DFT results

Compound, Symmetry, System, Method, Remark, Electronic density of states near the Fermi level (within about 0.2 eV) [states/eV per atom]
ZrSnSe4, C2/m, -, LDA, doubtful, 0.280
ordered Hf0.5Ti0.5Ge, Pmma, "+1.5% biaxial strain in the (001) plane, other dimensions held", LAK, -, 0.453
SSe3TaW, P3m1, "-3% uniaxial strain along [11-20], other dimensions held", vdW-DF-cx, -, 0.440
Pb2NbSnO6, P4mm, -, PBEsol, -, 0.174